GGA-PBE run on HfGeSi2O8 [Pmmm, no. 47] (remark: doubtful: the cell and its end members may not have kept one structure) finished: enthalpy of mixing ΔH_mix from the Pmmm end members GeSiO4 and HfSiO4 = 33.07 meV per atom
PET-OMat-S+D3(BJ) (machine-learned potential) run on In2SeTe [Cm, no. 8] finished: max. Γ phonon freq. (computed cell) = 207.5 cm^-1
GGA-PBEsol run on CdI2-type platinum diselenide finished: cell length a = 3.761 Å, c-axis lattice parameter = 4.858 Å; vs measured: a = 3.728, c = 5.081 Å (Cd(OH)2 type, 293 K, X-ray powder diffraction)
MACE-MPA-0 (machine-learned potential) run on In2Ga3Sb5 [Imm2, no. 44] finished: formation enthalpy = -0.1 eV/atom